r2SCAN+rVV10//rev-vdW-DF2 predicts that Al(CH3CH(CH2)CH3)2(EtCp)(a) → Al(CH3CH(CH2)CH3)(EtCp)(a) + CH3CH(CH2)CH3(a) on aluminum-terminated Ni2Al3(10-11) (remark: this method puts whole depositions too far uphill; an adsorbate's ring lies on the surface, and has nearly left its metal) has a reaction energy at infinite separation of the adsorbed species of -0.35 eV.